Compound, Space group, Case, Method, Remark, Result
farringtonite-type MgCo2(PO4)2, -, "(011) face, O-terminated, with Co, O, P and O beneath", r2SCAN+U, -, calculated surface bandgap Eg 3.35 eV
monoclinic K3SmAs2S8, "C2/c, #15", "(110) face, terminated by half a plane of K, with As beneath", r2SCAN+rVV10, -, "K surface-atom displacement along the outward normal, referenced to the slab center -0.50 angstrom"
Ca2SiS4, Pnma, "N on S's site, site 4c at 0.05 0.25 0.72", r2SCAN with HSE06 band edges, -, full width at half maximum of the emission band at 300 K for electron capture at charge 0 0.55 eV
Tm2Mo2C3, C2/m, "(20-1) surface, ending in half a plane of C over Tm", r2SCAN meta-GGA, -, "C surface-atom displacement along the outward normal, referenced to the slab center -2.26 angstrom"
tetragonal Mn2CoAl3, "P4/mmm, #123", "(001) face, Mn-terminated, with Al and Co beneath", r2SCAN meta-GGA, -, E_vac − EF 3.59 eV
AgIn3P2Se2, P-4m2, Se on P's site, DD-RSH-CAM, -, (+/0) donor level above the valence band 1.14 eV; (+/0) donor level below the conduction band 0.01 eV
monoclinic Ti4CN, "P21/c, #14", "(100) face, Ti-terminated, with C beneath", r2SCAN meta-GGA, -, E_vac − EF 2.71 eV
orthorhombic Ca4(CN2)N2, "Pnma, #62", "hydrogen at an interstitial site, in the growth that favours it most", r2SCAN with HSE06 band edges, -, "formation energy (charge +1, Fermi level at VBM) -1.01 eV; formation energy (charge -1, Fermi level at VBM) 2.71 eV"
tetragonal MgNi2O4, "I41/a, #88", "(110) face, Mg-terminated, with O beneath, from the bulk band edges", r2SCAN meta-GGA, -, VBM depth below vacuum 4.30 eV
quartz (silica), "P3221, #154", carbon–vacancy complex (C_Si–V_Si), PBE0, the host may rearrange around C_Si–v_Si(-1); C_Si–v_Si(-2) has rearranged away from the named sites; the host may rearrange around C_Si–v_Si(-2); C_Si–v_Si(-2) may not be converged; C_Si–v_Si can rearrange into a lower defect, (-/2-) double acceptor level above the valence band 4.42 eV
Cr2As, P-62m, dilute Mn solute, r2SCAN meta-GGA, it replaces Cr, enthalpy of solution at saturation -0.18 eV; misfit volume ΔV 0.1 Å³ per solute atom; solute magnetic moment 4.0 Bohr magnetons
tetragonal YNbO4, I41/a, O vacancy, r2SCAN with HSE06 band edges, further charges may be stable, unpaired electron number in the q = +2 state 0.00; unpaired electron number in the q = +1 state 1; unpaired electron number in the q = 0 state 0.00
tetragonal Ti8PdZn3, "P4/mmm, #123", "(001) face, Ti-terminated, with Ti, Zn, Ti and Ti beneath", r2SCAN meta-GGA, -, E_vac − EF 3.57 eV
orthorhombic TbAgAs2, "Pnma, #62", "(411) face, As-terminated, with As and Tb2Ag2As2 beneath", r2SCAN meta-GGA, -, surface energy σ 0.90 J/m2
hexagonal NdNiAl, "P-62m, #189", "(11-20) face, terminated by 2 Al, with 3 Ni beneath", r2SCAN meta-GGA, -, E_vac − EF 4.02 eV
m-hafnia, -, calcium–sulfur complex (Ca_Hf–S_O), HSE06 hybrid DFT, the host may rearrange around Ca_Hf–S_O(+6); Ca_Hf–S_O(+6) may not be converged; Ca_Hf–S_O(+4) may not be converged, (6+/4+) transition level above the valence band 0.39 eV; (6+/4+) transition level below the conduction band 5.30 eV
SrGaAlS4, P4/nbm, Si on Ga's site, r2SCAN with HSE06 band edges, further charges may be stable, unpaired electron number in the q = +1 state 0.00; unpaired electron number in the q = 0 state 1
orthorhombic Mg2AsN3, "Cmc21, #36", "hydrogen at an interstitial site, in the growth that favours it most", r2SCAN with HSE06 band edges, -, formation energy ΔEf with the Fermi level at the center of the bandgap 1.29 eV
cubic Cu6TaNbSe8, "F-43m, #216", "selenium-site vacancy, site 16e at 0.62 0.62 0.62", r2SCAN with HSE06 band edges, -, full width at half maximum of the emission band at 300 K for electron capture at charge +1 0.33 eV
monoclinic Ba2CaUO6, "C2/m, #12", uranium-site vacancy, r2SCAN with HSE06 band edges, further charges may be stable, zero-phonon line energy E_ZPL for capture of a hole by the defect with charge -1 2.07 eV; Franck–Condon shift for hole capture at charge -1 1.56 eV
monoclinic aluminum selenide, "Cc, #9", "selenium antisite on the aluminum site, site 4a at 0.03 0.25 0.5", HSE06 hybrid DFT, -, (-/2-) double acceptor level above the valence band 2.08 eV; (-/2-) double acceptor level below the conduction band 0.89 eV; (2-/3-) triple acceptor level above the valence band 2.26 eV; (2-/3-) triple acceptor level below the conduction band 0.71 eV
monoclinic Sr2(CN2)Cl2, "C2/m, #12", interstitial strontium, DD-RSH-CAM, further charges may be stable, (2+/0) transition level above the valence band 5.16 eV; (2+/0) transition level below the conduction band 1.96 eV
triclinic Ca8Al3, "P-1, #2", "(001) face, terminated by half a plane of Ca, with Ca beneath and, on the other side, terminated by half a plane of Ca, with 3 Ca beneath", r2SCAN meta-GGA, -, averaged surface energy E_surf 0.64 J/m2; mean tensile surface stress τ (in-plane average) 0.8 N/m
orthorhombic TiRu3O8, "Immm, #71", "(011) face, O-terminated, with O and 2 Ru beneath", r2SCAN meta-GGA, -, E_vac − EF 5.87 eV